Calculated properties

Pt₃Ba₂O₈ [#12], CB electrons by HSE06 + SOC => thermopower S with 1e+18 carriers/cm³ at 600 K -747 uV/K, thermopower S with 1e+19 carriers/cm³ at 600 K -549 uV/K, thermopower S with 1e+20 carriers/cm³ at 600 K -351 uV/K, thermopower S with 1e+21 carriers/cm³ at 600 K -153 uV/K